DFT results

CaAsP (C2) | HSE | computed band gap: 0.99 eV
Y$_2$MgCo$_2$ (C2/c) | r²SCAN | field gradient Vzz (Y): -4.59 ×10²¹ V/m² | field gradient's asymmetry (Y): 0.68 | field gradient Vzz (Mg): 0.91 ×10²¹ V/m² | field gradient's asymmetry (Mg): 0.94 | quadrupole coupling size (Mg): 4.39 MHz | highest NQR line (Mg): 1.17 MHz
Cs2RbTiBr6 (Pmmn) | HSE | computed least direct gap: 2.55 eV
Sr3Ir7Zn2 (R-3m) | r²SCAN (remark: metallic, and in good metals electrons carry most of the heat) | bulk over shear modulus: 2.91 | longitudinal sound speed: 4.22 km/s | transverse sound speed: 2.05 km/s | mean sound speed: 2.30 km/s | Debye temperature: 260 K | minimum lattice thermal conductivity: 0.67 W/(m K)
Ca$_2$Ni$_3$Sn$_2$ (Pmma) | r²SCAN | interband ε2 (0.5 eV): 51 | interband ε2 (0.75 eV): 31 | interband ε2 (1 eV): 31 | interband ε2 (1.25 eV): 29 | interband ε2 (1.5 eV): 21 | interband ε2 (2 eV): 14
C$_3$H$_6$Br$_2$Cu$_2$N$_6$ (P2$_1$/m) | r2SCAN+rVV10 shifted to the HSE06 gap | onset of direct absorption at 1 per μm: 4.41 eV | computed onset above band gap: 0.34 eV | onset of direct absorption at 10 per μm: 4.78 eV | direct absorption at 589 nm: 0.00 per μm | efficiency of an ideal solar cell 0.5 μm thick by direct absorption: 0.0 %
Ti$_8$PdZn$_3$ (P4/mmm) | r²SCAN | shear modulus: 58.6 GPa | Young's modulus: 153 GPa | Poisson ratio: 0.30 | density: 5.91 g/cm³ | hydrostatic bulk modulus: 128 GPa | universal anisotropy index: 3.1
SrLaNi₂P₂ (P-3m1, No. 164) | r²SCAN | shear modulus: 48.9 GPa | Young's modulus: 125 GPa | Poisson ratio: 0.28 | density: 5.76 g/cm³ | hydrostatic bulk modulus: 95.3 GPa | universal anisotropy index: 0.11